[HSE06] Rb2AgRhCl6, (10-10) thin film, thickness ≈ 12 Å, indices referred to the ordered cell, K substituted for the outermost Rb: theoretical minimum direct energy gap = 3.036 eV
[N12] Nb2Rh9Zn in No. 123, neutral Zn on the Nb site, 48-atom simulation cell, with respect to the elemental phases (remark: doubtful: it includes the strain energy of another functional's geometry): energy of formation = 1.67 eV